A (001)-oriented surface of titanium dioxide-II (Pbcn) (film thickness 7.3 Å) was studied in r2SCAN meta-GGA, where its mean nearest-neighbour distance equals 1.856 Å, its film thickness (nucleus to nucleus) equals 6.430 Å and its shortest interatomic distance d$_{min}$ equals 1.797 Å.
Within HSE06@PBE, a (100)-oriented surface of CsO$_3$Cl (Pmn2$_1$) (film thickness 13.1 Å) is found to have a calculated minimum direct energy gap of 6.777 eV.
Within SevenNet-l3i5 (machine-learned potential), BiSbP$_2$O$_8$ (Pm) is found to have an ω$_{max}$(Γ) of the simulation cell of 1026 cm⁻¹.
Within revPBE, a thin film exposing the (111) face of tungsten (W) (~7 Å thick, outermost W replaced by Ta) is found to have an E$_{vac}$ − E$_F$ of 3.49 eV.
A (11-20)-oriented surface of NiAs-type chromium monotelluride (film thickness 8.1 Å) was studied in r2SCAN meta-GGA, where its net magnetic moment μ equals 2.00 μ_B/atom.
Within DFT (PBE), the (11-20) surface of SrZrO2 (R3m) (5.4 Å film) is found to have a CBM depth below vacuum of 1.68 eV.
A neutral Ge vacancy in GeSe2 (I-42d) (24-atom cell) was studied in RPBE, where its calculated maximum bandgap in the neighbourhood of the Fermi energy equals 1.354 eV and its calculated E$_{gap}$ (HOMO-LUMO) equals 1.354 eV. Experimentally, undoped GeSe2 (amorphous, glass) has an optical gap of 2.24 eV (approximate).
The (11-20) surface of α-GeTe (R3m) (16.9 Å film) was studied in PET-MAD-S 1.6 (machine-learned potential), where its surface energy γ equals 0.34 J m⁻².
A neutral P-on-Sb antisite in Al6P3Sb2As (C2) (36-atom cell) was studied in DFT (PBE), where its mean outward displacement of first-shell atoms from the defect site equals -0.211 Å and its maximum atomic displacement in the host lattice equals 0.223 Å.
wurtzite gallium nitride was studied in optB88-vdW (remark: doubtful: it includes the strain energy of another functional's geometry), where its formation energy from the elements equals -0.72 eV atom⁻¹. Experimentally, GaN (P63mc) has a formation enthalpy of -160 kJ/mol, or -0.85 eV/atom.
Within DFT (PBEsol), the (001) surface of tetragonal WSi2 (I4/mmm) (11.7 Å film) is found to have a D(E) averaged from about 0.2 eV below to about 0.2 eV above E$_F$ of 0.510 states/eV per atom.
A neutral C-on-B antisite in LiB2C4 (Cmmm) (28-atom cell) was studied in SCAN, where its D(E) averaged from about 0.4 eV below to about 0.4 eV above E$_F$ equals 0.125 states/eV per atom.
Within DFT (PBE), the point defect C$_{\mathrm{N}}$ in B1 hafnium nitride (sublattice concentration 1/27) is found to have a D(E) averaged from about 0.4 eV below to about 0.4 eV above E$_F$ of 0.273 states/eV per atom.
A freestanding sheet of phosphorus (P) (in-plane strain ε$_{xx}$ = ε$_{yy}$ = +0.8%) was studied in DFT (PBEsol), where its CBM depth below vacuum equals 4.16 eV.
Within PBE0@PBE, BaPbSn2O6 (P4/mmm) is found to have a calculated band gap of 3.57 eV.
A (110)-oriented surface of SnGeSb$_2$ (I-42d) (film thickness 8.6 Å) was studied in DFT (PBEsol), where its D(E) averaged from about 0.2 eV below to about 0.2 eV above E$_F$ equals 0.455 states/eV per atom.
Within r2SCAN meta-GGA, a (010)-oriented surface of Ni$_2$SiGe (Pmc2$_1$) (film thickness 17.3 Å) (remark: doubtful: it includes the strain energy of another functional's geometry) is found to have a surface energy γ of 2.18 J m⁻².
Within SevenNet-0 (machine-learned potential), CoFeMn$_2$V$_2$Ti$_2$ (P4mm) is found to have an alloy formation enthalpy from the P4mm parent compounds TiVMnFe and TiVMnCo of 16.41 meV/atom.
Within DFT (PBEsol), Ni$_6$ScC$_2$TeS (Pm) is found to have a formation energy from the elements of -0.16 eV atom⁻¹.
Within SevenNet-l3i5 (machine-learned potential), the point defect V$_{\mathrm{F}}^{0}$ in Zr$_3$PbO$_4$F$_6$ (Fm-3m) (28-atom supercell, referenced to the pure elements) is found to have a formation enthalpy of 4.57 eV.
Within DFT (PBEsol), a (110)-oriented surface of CoWHf (Fmmm) (film thickness 6.4 Å) is found to have a surface energy γ of 2.82 J m⁻².
NbTaO$_5$ (Pmc2$_1$) was studied in RPBE, where its calculated maximum bandgap in the neighbourhood of the Fermi energy equals 2.784 eV and its calculated E$_{gap}$ (HOMO-LUMO) equals 2.784 eV.
Within PET-OMat-S (machine-learned potential), MnNb (R-3m) is found to have an elastic stiffness constant C$_{44}$ of 29.07 GPa, a VRH Poisson's ratio of 0.434, a longitudinal wave speed c$_L$ in a polycrystal of 5.256 km/s, a v$_t$ (polycrystal) of 1.796 km/s and a Θ$_D$ (elastic) of 246.8 K.
The point defect Si$_{\mathrm{Sb}}^{0}$ (next to 1 Si and 3 Zn) in ZnSiSb$_2$ (R3m) (calculated in a cell of 28 atoms) was studied in DFT (PBE), where its mean outward displacement of first-shell atoms from the defect site equals -0.214 Å and its maximum atomic displacement in the host lattice equals 0.231 Å.